DFT results

| Crystal | Symmetry | System | Functional | Remark | Work function [eV] | measured |
|---|---|---|---|---|---|---|
| hexagonal Ni3Pd3Ge2Si | #189 | (10-10) slab, 21.5 Å slab | DFT-r2SCAN | - | 4.67 | - |
| CaTaGe | P4/nmm | (101) surface, 14.3 Å film | optPBE-vdW | - | 2.83 | - |
| monoclinic Pd8SbP2 | #12 | (100) slab, 10.6 Å slab | DFT (LDA) | - | 4.89 | - |
| rhombohedral Fe6ScGe4 | #166 | (0001) slab, 6.5 Å slab | vdW-DF2 | not the ground state | 5.19 | - |
| MgNiSi | Pnma | (110) surface, 10.1 Å film | HSEsol | - | 4.32 | - |
| Pt5Y4Ca | - | (101)-oriented slab, ~10 Å slab cut parallel to {510} of the cubic parent structure, with Au occupying the outermost Pt sites | N12 | - | 3.31 | - |
| monoclinic In3Se4 | #12 | (110) slab, 11.4 Å slab | DFT-HSE06 | - | 4.51 | - |
| ScRh2Si | I4/mmm | (100) surface, 4.1 Å film | DFT-HSE06 | - | 3.72 | - |
| PdMg3 | - | (11-20)-oriented slab, ≈12-Å-thick layer | HISS | - | 3.83 | - |
| hcp Ba | #194 | (10-10) slab, 7.5 Å slab | DFT-HSE06 | - | 2.35 | Ba (bcc, Im-3m): work function 2.5 eV (photoelectric) |
| D019 Ti3In | P63/mmc | (10-10) surface, 15.2 Å film | DFT (LDA) | - | 4.33 | - |
| MgAg3Zn3 | - | (0001) film, about 9 Å thick (on the ordered crystal's own axes), with Hg for the outermost Ag | vdW-DF | - | 3.21 | - |
| monoclinic Al3Nb2 | #12 | (100) slab, 3.5 Å slab | MS1 | - | 3.78 | - |
| In5Ag | - | (110)-oriented slab, thickness ~9 Å, Zn replacing the outermost In atoms | DFT-PBEsol | - | 4.09 | - |
| tetragonal Ir5W4Mg | #123 | (110) slab, 5.9 Å slab | DFT-PBEsol | - | 4.79 | - |
| TiCoPtGa | I-4m2 | (100) surface, 5.8 Å film | DFT (LDA) | - | 4.31 | - |